Simulation summary

monoclinic Pt2CoFe3 (space group P2/m), -3.6% biaxial strain in the (010) plane, other dimensions held; EAM (force field); strain energy E_s 42.84 meV atom⁻¹; average in-plane normal stress (+ tensile, − compressive) -16.79 GPa
trigonal BiNi9Sb2O3 (space group P-3m1), +1.2% shear strain between [0001] and [1-100]; PET-MAD-S 1.6 (machine-learned potential); strain energy E_s 0.203 meV atom⁻¹; tangential stress 0.361 GPa
tetragonal Sc2Sr2O5 (space group P4/mmm), -3% uniaxial strain along [100]; GGA-PBEsol; strain energy E_s 0.511 meV atom⁻¹; axial stress under uniaxial loading (tensile positive) -0.480 GPa
tetragonal Mg2Sn2PbTe5 (space group I4mm), +2% uniaxial strain along [110]; MACE-MPA-0 (machine-learned potential); strain energy E_s 2.916 meV atom⁻¹; axial stress under uniaxial loading (tensile positive) 1.454 GPa
monoclinic Mg2Sr3P4 (space group C2/m), +2% biaxial strain in the (100) plane, other dimensions held; PET-OMat-S (machine-learned potential); strain energy E_s 6.972 meV atom⁻¹; average in-plane normal stress (+ tensile, − compressive) 2.152 GPa
hexagonal Zr4ZnC2Bi (space group P-6m2), -2% biaxial strain in the (10-10) plane; MACE-MPA-0 (machine-learned potential); strain energy E_s 8.556 meV atom⁻¹; average in-plane normal stress (+ tensile, − compressive) -3.968 GPa
rhombohedral Hf3Si3N8 (space group R3), +4.5% biaxial strain in the (0001) plane, other dimensions held; GGA-PBEsol; strain energy E_s 44.75 meV atom⁻¹; average in-plane normal stress (+ tensile, − compressive) 12.60 GPa
tetragonal PdV5 (space group P4/mmm), -0.8% biaxial strain in the (001) plane; MEAM (force field); strain energy E_s 1.465 meV atom⁻¹; average in-plane normal stress (+ tensile, − compressive) -2.098 GPa
cubic CoTi (space group Pm-3m), -3.6% uniaxial strain along [111], other dimensions held; PET-OMat-S (machine-learned potential); strain energy E_s 13.96 meV atom⁻¹; axial stress under uniaxial loading (tensile positive) -9.711 GPa
stannite ZnCu2SiTe4, -3% uniaxial strain along [110]; PET-MAD-S 1.6 (machine-learned potential); strain energy E_s 5.300 meV atom⁻¹; axial stress under uniaxial loading (tensile positive) -2.111 GPa
Cs2NaNbOF5 (space group I4mm), +1% uniaxial strain along [110]; SevenNet-0 (machine-learned potential); strain energy E_s 0.202 meV atom⁻¹; axial stress under uniaxial loading (tensile positive) 0.354 GPa
Cd2ZnS2Te (space group P3m1), -1.5% uniaxial strain along [1-100]; PET-OMat-S (machine-learned potential); strain energy E_s 0.833 meV atom⁻¹; axial stress under uniaxial loading (tensile positive) -0.642 GPa
tetragonal Cu2BaO2 (space group I4_1/amd), +2% uniaxial strain along [001]; SevenNet-l3i5 (machine-learned potential); strain energy E_s 1.865 meV atom⁻¹; axial stress under uniaxial loading (tensile positive) 1.744 GPa
ferberite (WFeO4) (space group P2/c), +0.75% biaxial strain in the (001) plane; MACE-MPA-0 (machine-learned potential); strain energy E_s 0.784 meV atom⁻¹; average in-plane normal stress (+ tensile, − compressive) 1.414 GPa
TeSe3O (space group P1), +4.5% uniaxial strain along [010], other dimensions held; PET-OMAD-S (machine-learned potential); strain energy E_s 4.132 meV atom⁻¹; axial stress under uniaxial loading (tensile positive) 1.012 GPa
tetragonal Mo4Ti3 (space group I4/mmm), +1.6% biaxial strain in the (001) plane; EAM (force field); strain energy E_s 7.295 meV atom⁻¹; average in-plane normal stress (+ tensile, − compressive) 4.471 GPa
cubic PbPt7 (space group Fm-3m), +1% biaxial strain in the (110) plane; GGA-PBEsol; strain energy E_s 2.509 meV atom⁻¹; average in-plane normal stress (+ tensile, − compressive) 2.731 GPa
orthorhombic Ag3Au2 (space group Immm), +3.6% shear strain between [010] and [100]; EAM (force field); strain energy E_s 3.401 meV atom⁻¹; tangential stress 1.805 GPa
triclinic CH3N3O2S (space group P-1), +2% uniaxial strain along [001]; rVV10; strain energy E_s 0.109 meV atom⁻¹; axial stress under uniaxial loading (tensile positive) 0.136 GPa
C4N5Se3 (space group P-1), +2% biaxial strain in the (001) plane; r2SCAN+rVV10; strain energy E_s 1.619 meV atom⁻¹; average in-plane normal stress (+ tensile, − compressive) 0.820 GPa
CdB2O4 (space group I4/m), -3.6% uniaxial strain along [001]; MACE-MPA-0 (machine-learned potential); strain energy E_s 12.68 meV atom⁻¹; axial stress under uniaxial loading (tensile positive) -10.26 GPa
trigonal CuNiRh4 (space group P3m1), -0.8% uniaxial strain along [0001]; PET-OMat-S (machine-learned potential); strain energy E_s 0.712 meV atom⁻¹; axial stress under uniaxial loading (tensile positive) -2.148 GPa
orthorhombic V2Ni4Ge5 (space group Ibam), +2% uniaxial strain along [100], other dimensions held; PET-MAD-S 1.6 (machine-learned potential); strain energy E_s 3.709 meV atom⁻¹; axial stress under uniaxial loading (tensile positive) 4.272 GPa
triclinic LuSeO3F (space group P-1), -0.5% biaxial strain in the (001) plane; HSE (remark: doubtful); strain energy E_s 0.552 meV atom⁻¹; average in-plane normal stress (+ tensile, − compressive) -0.873 GPa
orthorhombic Cu5Au (space group Pmmn), -1.5% uniaxial strain along [001]; EAM (force field); strain energy E_s 1.418 meV atom⁻¹; axial stress under uniaxial loading (tensile positive) -2.496 GPa
pyrite-type PtN2, -0.8% biaxial strain in the (001) plane; DFT-LDA; strain energy E_s 3.387 meV atom⁻¹; average in-plane normal stress (+ tensile, − compressive) -7.663 GPa
monoclinic Ta2SrO6 (space group C2/m), +0.5% biaxial strain in the (100) plane; r²SCAN; strain energy E_s 0.354 meV atom⁻¹; average in-plane normal stress (+ tensile, − compressive) 1.003 GPa
Zr2Co2Ni (space group Immm), +1.6% biaxial strain in the (001) plane, other dimensions held; MACE-MPA-0 (machine-learned potential); strain energy E_s 8.666 meV atom⁻¹; average in-plane normal stress (+ tensile, − compressive) 5.433 GPa
tetragonal MgAu3 (space group I4/mmm), +1% uniaxial strain along [001]; EAM (force field); strain energy E_s 0.215 meV atom⁻¹; axial stress under uniaxial loading (tensile positive) 0.408 GPa
Cu4ZnHgSn2Se6Te2 (space group Cm), +1.5% uniaxial strain along [010]; GGA-PBEsol; strain energy E_s 0.934 meV atom⁻¹; axial stress under uniaxial loading (tensile positive) 0.819 GPa
wurtzite InSb (space group P63mc), +3.38% shear strain between [11-20] and [0001]; vdW-DF3-opt2; strain energy E_s 1.851 meV atom⁻¹; tangential stress 0.495 GPa
hexagonal ZnMgSe2 (space group P-6m2), +2% uniaxial strain along [0001]; DFT-LDA; strain energy E_s 2.213 meV atom⁻¹; axial stress under uniaxial loading (tensile positive) 1.510 GPa